Simulation summary

With LAK on r2SCAN geometries, we obtain for a Zn atom (bonded to 3 O and 1 H; to 4 O without the defect; 1.98 Å from the defect) at an O vacancy holding one H (charge +1; as H on metal; the missing O was bonded to 1 In and 3 Zn; nearest metals In at 1.8 Å, Zn at 2.1 Å, Zn at 2.3 Å, Zn at 3.1 Å and Zn at 3.3 Å) in amorphous indium-zinc oxide (1:1 In:Zn) (remark: such values missed their lab check; a learned potential made the glass; includes a lasting rearrangement of the glass) a ⁶⁷Zn quadrupole coupling C_Q (eQV_zz/h) of -37.4 MHz.
Calculations on an O atom (bonded to 4 In; to 3 In and 1 Ga without the defect; 3.35 Å from the defect) at an O vacancy (charge 0; the missing O was bonded to 3 In and 1 Ga; nearest metals Ga at 1.5 Å, In at 2.2 Å, In at 2.2 Å, In at 2.8 Å and In at 3.6 Å) in amorphous mixed oxide of indium, gallium and zinc in the atomic proportions 10:1:1 with LAK on r2SCAN geometries (remark: such values missed their lab check; a learned potential made the glass; the structure isn't a minimum in HSE06; includes a lasting rearrangement of the glass) yield a C_Q (e²qQ/h) of ¹⁷O of 2.15 MHz.
With LAK with a full core hole on r2SCAN geometries, we obtain for an O atom (of a hydroxyl; neighbours Ga at 1.86 Å (which has 4 O), Zn at 1.97 Å (4 O); H at 1.018 Å; 1.02 Å from the defect) at interstitial H (charge +1; as a hydroxyl; nearest metals Ga at 2.2 Å, Zn at 2.3 Å, Zn at 2.3 Å, Zn at 2.7 Å and Zn at 2.8 Å) in amorphous In-Ga-Zn oxide (In:Ga:Zn = 1:3:6) (1 eV broadening, energy scale calibrated to ZnO's measured peak) (remark: not checked against measurements; a learned potential made the glass; includes a lasting rearrangement of the glass) an O K-edge XAS cross section at the maximum of the sole peak of 1.39 Mb.
With HSE, we obtain for wurtzite-structure ZnO with 4.17% of its cation sites occupied by Co (relaxed lattice parameters and positions (zero stress), one Zn₄₆Co₂O₄₈ SQS, no configurational averaging) (remark: not checked against measurements) an ε⊥(0) relative to c at fixed strain of 8.10 and a static dielectric tensor component ε33 at fixed strain of 9.01.
With r²SCAN, we obtain for Si on Al's site next to a vacancy of Al in zinc-blende AlAs [F-43m] (charge -2, atom: As with 3 Al at 2.40 to 2.41 Å, 2.2 Å from the defect) (remark: leaves out electrons in basins with no nucleus) a QTAIM atomic charge of As in the ground state of -1.80 e and a Bader charge difference Δq of As (defective minus pristine crystal) of 0.19 e.
With r²SCAN, we obtain for Pt incorporated on the Ga sublattice in monoclinic Ga₂O₃ (charge -1, on the Ga site with 6 O at 1.94 to 2.07 Å, atom: O with 3 Ga at 1.88 to 2.08 Å and 1 Pt at 2.07 Å, 2.1 Å from the defect) a QTAIM atomic charge of O in the ground state of -1.20 e and a Bader charge difference Δq of O (defective minus pristine crystal) of 0.11 e.
With r2SCAN + T-matrix and Boltzmann transport, we obtain for an interstitial Al atom in wurtzite ZnO [P6₃mc] (q = +3, n_def = 1 × 10²⁰ cm⁻³, no scattering by free carriers) (remark: this method missed its lab check on dopants that give free carriers; the defect's scattering is probably a little low; rough, as an atom is too loosely held to be harmonic; its structure depends on the supercell's size) a mean phonon-defect scattering rate τ⁻¹ at 1.5 THz from the force-constant perturbation VK alone of 93 ns⁻¹, a mean phonon-defect scattering rate τ⁻¹ at 2 THz from the force-constant perturbation VK alone of 120 ns⁻¹, a mean phonon-defect scattering rate τ⁻¹ at 3 THz from the force-constant perturbation VK alone of 130 ns⁻¹ and a mean phonon-defect scattering rate τ⁻¹ at 4 THz from the force-constant perturbation VK alone of 160 ns⁻¹.
With r²SCAN, we obtain for Bi diffusion by exchange with a vacancy in MoC [P6̄m2] (substitutional on the Mo site, paired with V_Mo) (remark: not checked against measurements; activation energies built on it missed their lab check) a barrier to long-range 3D migration of 3.63 eV and an E_saddle,max (solute hops) − E_min (solute–vacancy pair) of 1.42 eV.
With r²SCAN, we obtain for a Ga vacancy with added 2 H near the interface of Al2SiO5 on GaN(0001) (3.5 Å into the GaN from interface 1, the Ga face, (0001), of GaN against Al2SiO5) (remark: one site in one model; includes a wider rearrangement of the stack; a broken-symmetry spin state; not checked against measurements) a total binding energy with respect to 2 isolated H atoms (positive = stable), with the charge state held at +1 of 8.25 eV.
With transition-state theory with Eckart tunneling on PW6B95-D3(BJ)//ωB97X-D3(BJ), we obtain for the gas-phase reaction B(CH₃)₃ + CH₃OH → B(CH₃)₂(OCH₃) + CH₄ (remark: the same calculation in ωB97M-V missed its lab check on rates) a decadic logarithm of the reaction rate constant in cm³ per molecule per second at 100 °C in the high-pressure limit of -25.9, a decadic logarithm of the reaction rate constant in cm³ per molecule per second at 200 °C in the high-pressure limit of -23.6, a decadic logarithm of the reaction rate constant in cm³ per molecule per second at 300 °C in the high-pressure limit of -22.0 and a decadic logarithm of the reaction rate constant in cm³ per molecule per second at 400 °C in the high-pressure limit of -20.8.
With HSE, we obtain for Rh on Mg's site in MgO [Fm-3m] (in its lowest form at each charge) (remark: the supercell may bias an open shell's anisotropy; not checked against measurements) a lowest eigenvalue of the elastic dipole tensor in charge state 0 (positive for lattice expansion) of 1.3 eV, a second-largest principal component of the elastic dipole tensor for charge state 0 (positive if the defect expands the lattice) of 1.3 eV and a P1 in the 0 charge state (elastic dipole principal values ordered P1 ≥ P2 ≥ P3, positive for dilatation of the crystal) of 8.9 eV.
Calculations on an O atom (bonded to 3 Ga; 3.62 Å from the defect) at an O vacancy holding one H (charge +1; as H on metal; the missing O was bonded to 3 Ga; nearest metals Ga at 1.6 Å, Ga at 1.9 Å, Ga at 3.0 Å, Ga at 3.2 Å and Ga at 3.6 Å) in amorphous gallium-zinc oxide (5:1 Ga:Zn) with r²SCAN (remark: such values missed their lab check; a learned potential made the glass; includes a lasting rearrangement of the glass) yield a C_Q (e²qQ/h) of ¹⁷O of 5.11 MHz and an asymmetry ηQ of the quadrupole coupling tensor of 0.47.
Calculations on the reaction Co(Me-amd)2* → Co(Me-amd)* + Me-amd* on Si-terminated CoSi2(111) precovered with 8.1 H per nm² (1.49 nm² cell, Me-amd: N,N'-dimethylacetamidinate) with rev-vdW-DF2 (remark: this method missed its lab check on clean surfaces' barriers; the layer has a lower arrangement that the search missed; the saddle has no imaginary mode on a rigid slab) yield a saddle-point energy with respect to the gaseous reactant of -3.79 eV.
Calculations on an ordered monolayer of the alkyne C20H38 (Ge-H* + R-C≡CH → Ge-CH=CHR*, R = octadecyl) on H–Ge(111) (one H on each surface Ge) with rev-vdW-DF2 (remark: this kind of calculation missed its lab check) yield a most favorable packing density by energy per molecule (3.61 or 4.81) of 4.81 molecules/nm².
With DD-r2SCAN, we obtain for an interstitial H atom complexed with Si incorporated on the Al sublattice in corundum (Al₂O₃) (overall spin moment 1 μB when the defect charge is +1, 0 μB when it is 0, metastable arrangement when it is +1) (remark: one charge is never the lowest (negative U); such barriers missed their lab check, and real ones can be far lower) a classical electron-capture energy barrier from the crossing of the configuration-coordinate curves, initial charge +1 of 0.64 eV, an electron capture barrier from Marcus theory (initial charge state +1) of 0.46 eV, a classical hole-capture energy barrier from the crossing of the configuration-coordinate curves, initial charge 0 of 1.56 eV and a Marcus barrier height for hole trapping at the defect with charge 0 of 0.54 eV.
With DFT-LDA, we obtain for ZB GaN containing 16.7% magnesium and 8.33% tantalum (cation basis) (relaxed lattice parameters and positions (zero stress), one Ga₃₆Mg₈Ta₄N₄₈ SQS, no configurational averaging) (remark: the same calculation in HSE06 missed its lab check) a calculated Eg (counting any defect levels) of 0.94 eV.
Calculations on N incorporated on the O sublattice complexed with Al incorporated on the Ge sublattice in alpha-quartz GeO₂ (most favourable atomic arrangement for each defect charge) with HSE (remark: its two charges lie on unlike sites or axes; not checked against measurements) yield a (+1/0) donor level above the valence band of 2.16 eV.
With LAK on r2SCAN geometries, we obtain for heavily silicon-doped GaSb (F-43m, 1.1×10²¹ dopant atoms/cm³ on 6.25% of the antimony sites) (neutral dopant repeated periodically, cell clamped at the dopant-free r2SCAN+rVV10 lattice, SO coupling ignored) (remark: not checked against measurements) a dopant scattering strength for holes 0.32 eV from the band edge at scattering vector 0.73 Å⁻¹, as rms matrix element times cell volume of 12 eV Å³.
With transition-state theory on RPBE//r2SCAN+rVV10, we obtain for the etch step (*N)2SiF2 + HF(g) + H2O(g) → (*N)SiF3 + *NH + H2O(g) (HF breaking the Si-N back bond, with H2O as the proton's relay; once the site has reacted with 1 HF) on a-Si₃N₄ (NH₂ areal density = 4.3 nm⁻², NH areal density = 4.3 nm⁻²) (cleavage of the 1.71 Å bond of the Si initially coordinated by F at 1.59 and 1.60 Å and N at 1.71 and 1.73 Å, cell area 1.16 nm²) (remark: r2SCAN+rVV10 missed its lab check on barriers; a proton is already shared or passed in the adsorbed state; its edge-sharing tetrahedra may be unusually reactive; one patch of a glass that a learned potential made; one site of one small amorphous model; the surface is metastable, as it has a lower form) a log10 of the elementary-step rate constant in s⁻¹ from the adsorbed state at T = 25 °C of -9.6, a log10 of the elementary-step rate constant in s⁻¹ from the adsorbed state at T = 250 °C of -0.1 and a log10 of the elementary-step rate constant in s⁻¹ from the adsorbed state at T = 600 °C of 5.0.
Calculations on a C vacancy near the interface of nitrided SiO2 on the polar faces of 4H-SiC (3.8 Å into the 4H-SiC from interface 1, the Si face, (0001), of 4H-SiC against nitrided SiO2, at a site bonded to 4 Si) with HSE (remark: one site in one model) yield a net spin moment of the cell at charge +1 of 1 μB, a shortest Si···Si separation across the vacancy, charge state +1 of 3.05 angstrom and a Hirshfeld spin moment of the Si atom carrying the most spin, charge state +1 of 0.23 μB.
With r2SCAN on HSE06 geometries, we obtain for a vacant O site complexed with W incorporated on the Hf sublattice in ordered Hf₀.₅Zr₀.₅O₂ [Pc] (polar orthorhombic phase, Hf and Zr in alternate (001) planes, charge 0, spin 1, on the O site with 2 Hf and 2 Zr at a mean 2.19 Å, about C1 symmetry, nucleus: Hf with 7 O at 2.05 to 2.25 Å, 3.49 Å from the atom with the most spin) a net unpaired spin inside the atomic Voronoi polyhedron of 0.005 electrons.
Calculations on As on O's site in ZnInGaO4 [R3m] (ordered model, (1 Ga + 3 Zn)-coordinated O site, neutral, 1 unpaired electron, 1e20 defects/cm³) with HSE06 (partly with r2SCAN force constants) + T-matrix and Boltzmann transport (remark: the same calculation in r2SCAN missed its lab check; leaves out scattering by the defect's spin or reorientation; the real, disordered material conducts heat much less well) yield a mean rate of pure mass-difference scattering of phonons by defects at 0.5 THz of 0.0040 ns⁻¹, a mean rate of pure mass-difference scattering of phonons by defects at 1 THz of 0.069 ns⁻¹, a mean rate of pure mass-difference scattering of phonons by defects at 1.5 THz of 0.41 ns⁻¹, a mean rate of pure mass-difference scattering of phonons by defects at 2 THz of 1.5 ns⁻¹, a mean rate of pure mass-difference scattering of phonons by defects at 3 THz of 8.6 ns⁻¹ and a mean rate of pure mass-difference scattering of phonons by defects at 4 THz of 24 ns⁻¹.
Calculations on the reaction Ni(Me-amd)2* → Ni(CH3NC(CH3)NCH2)(Me-amd)* + H* on Ni/Si-terminated NiSi(111) precovered with 2.6 N(CH3)2 per nm² (1.54 nm² cell, Me-amd: N,N'-dimethylacetamidinate) with RPBE//rev-vdW-DF2 (remark: the surface itself rearranges; the layer rearranges into a higher form than its reference, and a lower one may exist; only an estimate, as no saddle converged) yield a saddle-point energy with respect to the gaseous reactant of 2.28 eV and a change in transition-state energy from the clean surface, with both energies relative to the gas of 3.24 eV.
With HSE, we obtain for Sc incorporated on the Si sublattice complexed with F incorporated on the C sublattice in 4H-SiC (4H polytype, charge +1, spin 1/2, on the hexagonal site of C and the quasi-cubic site of Si, about Cs symmetry, nucleus: Si with 4 C at 1.87 to 1.90 Å, 2.89 Å from the atom with the most spin) (remark: the isotropic part lacks core polarization) a ²⁹Si isotropic hyperfine coupling constant of -39.6 MHz and an axial spin-dipolar term b of the ²⁹Si A-tensor (A∥ = a_iso + 2b) of -3.72 MHz.